Computed values

Compound  Space group  Functional  Result
Sr2Ca6La  P-6m2  r2SCAN meta-GGA  normalized volume derivative of the magnetic moment, (V/M)(dM/dV) 0.09; bulk modulus under hydrostatic loading 16.1 GPa
Ag2PdAlF6  P-1  r2SCAN meta-GGA  nearest-neighbour Al–F distance 1.78 Å; nearest-neighbour Pd–F distance 2.15 Å; nearest-neighbour Ag–F distance 2.37 Å
C12H10Cl2N6S2Zn  C2/c  r²SCAN+rVV10  nearest-neighbour N–H distance 1.02 Å; nearest-neighbour C–H distance 1.08 Å; nearest-neighbour C–N distance 1.34 Å; nearest-neighbour N–S distance 1.61 Å; nearest-neighbour Zn–N distance 2.06 Å; nearest-neighbour Zn–Cl distance 2.24 Å
Y4Rh4Ga  #12  r2SCAN meta-GGA  elastic constant C11 138 GPa; elastic constant C12 85.7 GPa; elastic constant C13 92.2 GPa; elastic constant C22 152 GPa; elastic constant C23 93.8 GPa; elastic constant C33 129 GPa
Ba2AuBi5  #107  r²SCAN+rVV10  nearest-neighbour Au–Bi distance 2.87 Å; nearest-neighbour Ba–Bi distance 3.60 Å
TaN  #109  r2SCAN meta-GGA  n-type DOS effective mass 1.7 m0; effective density of states for electrons at T = 300 K 5.7e+19 cm^-3; gap to the next-higher conduction band 0.72 eV; valence-band hole effective mass 0.21 m0; hole DOS effective mass 0.53 m0; effective density of states in the valence band at 300 K 9.8e+18 cm^-3
Ca2NiTaO6  #11  r²SCAN+U  normalized volume derivative of the magnetic moment, (V/M)(dM/dV) 1.79; bulk modulus under hydrostatic loading 159 GPa
Cu2HgSnTe2Se2  #42  r²SCAN+rVV10  average net Bader charge per Cu atom 0.32 e; average net Bader charge per Hg atom 0.26 e; average net Bader charge per Sn atom 0.97 e; average net Bader charge per Te atom -0.32 e; average net Bader charge per Se atom -0.62 e
Ag2BiSnSe4  #160  r2SCAN meta-GGA  average atomic basin volume of silver from Bader analysis 19.3 Å^3; average atomic basin volume of bismuth from Bader analysis 24.1 Å^3; average atomic basin volume of tin from Bader analysis 22.8 Å^3; average atomic basin volume of selenium from Bader analysis 27.6 Å^3
Pd3Pt2Ag  #123  r2SCAN meta-GGA  elastic constant C11 295 GPa; elastic constant C12 114 GPa; elastic constant C13 164 GPa; elastic constant C33 227 GPa; elastic constant C44 77.0 GPa; elastic constant C66 31.4 GPa
Sr2Ga3  #43  r2SCAN meta-GGA  bandwidth of hyperbolic dispersion 0.00 eV; average interband contribution to Im(ε) in the 800–2500 nm range 35
Sc2Se  #164  r2SCAN meta-GGA  unscreened Drude plasma energy 1.65 eV; energy of the lowest-lying plasmon 16.23 eV; solar absorptivity of the opaque material 56 %; daylight transmission at 10 nm thickness 39 %; bandwidth of hyperbolic dispersion 0.00 eV; average interband contribution to Im(ε) in the 800–2500 nm range 23